When LiVF3 (space group R3c) is calculated with DFT-r2SCAN, the density is 3.53 g/cm³, the energy above competing phases is 23 meV/atom and the cohesive energy is 4.85 eV/atom.
We ran r2SCANh on CdBaSe₂ (space group #140) and found that its calculated band gap is 2.43 eV.
When bismuth tellurium iodide (space group #156) is calculated with r2SCAN with spin-orbit coupling, the share of the conduction edge's spins on one axis in r2SCAN is 50 % and the valley splitting of the valence edge in r2SCAN is 0.000 meV.
When Ti₃Li₄Cl₈ (space group #160) (nonmagnetic calculation) is calculated with DFT-r2SCAN, the density is 2.86 g/cm³ and the cohesive energy is 3.67 eV/atom.
We ran DFT-r2SCAN on PtMn₄ (space group #12) and found that its density is 9.42 g/cm³, its cohesive energy is 4.08 eV/atom and its states at Fermi level is 0.72 per eV per atom.
We ran r2SCAN+D4 on thorium nitride iodide (space group #129) and found that its calculated band gap is 3.10 eV.
When Mn₃Ba₂O₈ (space group #12) is calculated with DFT-PBE, the energy of formation is -2.10 eV per atom.
When K₅Rb₃O₄ (space group #8) is calculated with DFT-r2SCAN, the volume is 23.1 Å³ per atom.